Calculated properties

fcc Ag, ε_biax = -0.75% in the (110) plane
functional: HSE06 hybrid DFT
density of states within about 0.2 eV of the Fermi energy: 0.232 states/eV per atom
mean Fermi speed: 16.27 10⁵ m/s